First-principles data

Q: What does r2SCAN give for the point defect Co<sub>i</sub> in GeSi<sub>3</sub> (P-4m2) (ordered alloy)?
A: The d<sub>min</sub>(Co–Si), q = +1 is 2.41 Å.